crystal  space group  system  method  remark  DOS within ~0.4 eV of EF [states/eV per atom]
tetragonal TaMoN  P4/nmm, no. 129  antimony incorporated on the molybdenum sublattice, 1 in 8  LAK  -  0.242
triclinic Pd8Si2S  P-1, no. 2  -  r²SCAN+D3(BJ)  -  0.392
tetragonal HfPtPd2  P4/mmm, no. 123  neutral hafnium-on-platinum antisite defect, 32-atom cell  r²SCAN  doubtful: the average over energy may be far from the value at the Fermi level itself, and can even change the other way  0.330
orthorhombic WTiC2  Pmm2, no. 25  -  r²SCAN  -  0.694